Simulation summary

We ran r²SCAN on In2NP in P-4m2 and found that its volume is 20.3 A^3/atom.

When YLaN2 in P4/mmm is calculated with LAK, the volume is 17.2 A^3/atom.

We ran r²SCAN on Hf2Zr3VN6 in C2 and found that its volume is 11.4 A^3/atom.

We ran GGA-PBEsol on In7P4As3 in Cm (+2.4% (001) biaxial strain) and found that its volume is 27.3 A^3/atom.